Calculated properties

Compound, Case, Theory, Remark, Mean initial-state O 1s binding-energy shift (relative to the same atoms without the defect) [eV]
a-InGaZnO4, "12 O atoms (those within 4 Å of the defect) at interstitial H (charge -1; as H on metal; nearest metals In at 1.8 Å, In at 2.0 Å, Ga at 3.0 Å, Ga at 3.0 Å and In at 3.1 Å)", r²SCAN, "not checked against measurements; a learned potential made the glass; usually not the lowest form at this charge; includes a lasting rearrangement of the glass; without the cell's charged background, about 0.2 eV higher per unit of positive charge", -0.09